Task: estimate the ωB97X-D3(BJ) result for gaseous CH2FO⁻ (singlet, anion of: fluoromethoxy radical).
Answer: ZPVE 0.811 eV, smallest harmonic wavenumber 321 cm⁻¹ and maximum harmonic vibrational wavenumber 2783 cm⁻¹